Formula & System & Method & Remark & min. Cu-Cu bond distance [Å] & Length of the longest copper–copper bond [Å] & Substrate–adsorbate bond distance d(Cu–Sn) [Å] \\
\hline
bare Cu(111) surface & surface Cu atom (bonded to 9 Cu, and to Sn of the adsorbate; 0.2 Å below the adsorbate-free surface's top heavy atom) beside intact adsorbed Sn(OMe)4, areal coverage of 1.14 per square nanometer & r2SCAN+rVV10 & partly dissociated, with a bond stretched by over 18% & 2.37 & 2.67 & 2.45 \\